Calculated properties

formula; space group; system; theory; remark; result; experiment
Bi5Sb7; Cm; (010) facet, 19.9 Å thin film; hybrid DFT (HSE06); -; IP 4.58 eV; -
Ga3PAs2; Cmc21; (110) facet, 11.6 Å thin film; PBEsol+D3(BJ); -; theoretical minimum direct band gap 1.338 eV; -
K3InBr4; I4/mmm; (100) facet, 13.1 Å thin film; r2SCAN+D3(BJ)-ATM; -; EA 1.51 eV; -
NbIr4Al5; P4/mmm; -; PET-OMat-S (machine-learned potential); -; bulk elastic modulus 202 GPa; -
NbSi3C4; Pm; C-site P (P_C) (site 1 of 8), substituted fraction x = 1/16; DFT-LDA; -; density of states within about 0.4 eV of the Fermi energy 0.213 states/eV per atom; -
ordered Mg0.4Zn0.6Te; I-4m2; (100) facet, 8.8 Å thin film; hybrid DFT (HSE06); -; theoretical band gap 2.82 eV; -
Ga4SnSb2Se; I-42m; Sb-site Bi (Bi_Sb), substituted fraction x = 1/10; DFT-LDA; doubtful: it includes the strain energy of another functional's geometry; substitution energy 0.41 eV; -
AlSiP3; Pnma; (001) facet, 6.1 Å thin film; DFT (r2SCAN); -; IP 5.33 eV; -
SnPtO4; I41md; (110) facet, 4.6 Å thin film; DFT-LDA; -; theoretical minimum direct band gap 0.485 eV; -
Rh5Zn; P4/mmm; (101) facet, 7.8 Å thin film; r2SCAN+D3(BJ)-ATM; -; density of states within about 0.2 eV of the Fermi energy 1.326 states/eV per atom; -
CdZn2Se3; -; neutral Zn vacancy in a sheet, 36-atom cell; DFT (PBEsol); -; workfunction 6.04 eV; -
CuGa2AsS2; I-4m2; -; GAM; -; median ħω of optical transitions 4.606 eV; -
Sr2Mg5Si3; Cmm2; Ba substituting for Sr (12-fold site), 1 in 6; hybrid DFT (HSE06); -; density of states within about 0.4 eV of the Fermi energy 0.208 states/eV per atom; -
Sc2O; I41/amd; (110) facet, 10.8 Å thin film; r2SCAN+D3(BJ)-ATM; -; workfunction 3.18 eV; -
rhombohedral diindium trioxide; -; In-site vanadium, substituted fraction x = 1/16; DSH; doubtful; "theoretical maximum gap around the Fermi energy 3.011 eV; theoretical E_LUMO − E_HOMO 3.011 eV"; undoped In2O3 (corundum type, R-3c): band gap = 3.0 eV (approximate)
GaAlAsSb; P2/m; -; PET-OMAD-S (machine-learned potential); -; average volume per atom 26.4 Å³ per atom; -
RhAg7; Fm-3m; -; hybrid DFT (HSE06); -; Hill-averaged Poisson ratio 0.361; -
FrRbCu2Te2; Cm; (010) facet, 6.5 Å thin film; DFT (PBEsol); -; surface energy per unit area 0.34 J m⁻²; -
CaCu2Al3; P6/mmm; -; vdW-DF3-opt1; doubtful; density of states within about 0.4 eV of the Fermi energy 0.308 states/eV per atom; -
SbAt3; R-3; nanosheet, N = 2 layers; r2SCAN+D3(BJ); -; EA 3.95 eV; -
Ba2UMnS5O; I4mm; -; DFT (PBEsol); -; "theoretical density 5.543 g/cm^3; mean nearest-neighbour (NN) spacing 2.483 angstrom; unit-cell edge length a 7.087 angstrom; c lattice constant 8.874 angstrom; avg. distance from O to its 2 NNs 2.014 angstrom; avg. distance from S to its 2 NNs 2.496 angstrom"; -
HfTa2NbN4; P3m1; -; PET-OMat-S (machine-learned potential); -; bulk elastic modulus 323 GPa; -
LaPtI; P-3m1; sheet, 1 layer; r2SCAN+rVV10; -; IP 5.33 eV; -
MgY8S4; I4/m; (101) facet, 3.7 Å thin film; DFT (PBEsol); -; density of states within about 0.2 eV of the Fermi energy 1.484 states/eV per atom; -
ZrSnS2Te2; -; Sb substituting for S (next to 2 Sn and 1 Zr) in a sheet, 1 in 12; DFT (PBEsol); doubtful; workfunction 5.39 eV; -
CuCNS; P63mc; Re substituting for Cu, 1 in 8; r2SCAN+D3(BJ); -; substitution energy 3.77 eV; -
RaFeTeO6; P312; neutral vacancy on the O sublattice (V_O), calculated in a cell of 27 atoms; SOGGA11; -; "total spin magnetic moment of the cell 8 μB; maximum local spin moment 2.879 μB"; -
ζ-divanadium pentoxide; -; neutral vacancy on the O sublattice (v_O) (site 7 of 8), calculated in a cell of 42 atoms; DFT (r2SCAN); -; "total spin magnetic moment of the cell 2 μB; maximum local spin moment 0.642 μB"; -
Y2SnC; P63/mmc; (11-20) facet, 5.4 Å thin film; DFT-LDA; doubtful; density of states within about 0.2 eV of the Fermi energy 0.594 states/eV per atom; -
Pd2AgSn; Fm-3m; -; DFT (PBEsol); -; average volume per atom 16.3 Å³ per atom; -
Ag3In; C2/m; neutral Ag vacancy (site 3 of 3), 32-atom cell, In-rich; hybrid DFT (HSE06); doubtful: it includes the strain energy of another functional's geometry; formation energy E_f 0.50 eV; -
Sr2Au2Bi; P4/mbm; Au-site Cu (Cu_Au), substituted fraction x = 1/12; DFT (PBEsol); -; density of states within about 0.4 eV of the Fermi energy 0.520 states/eV per atom; -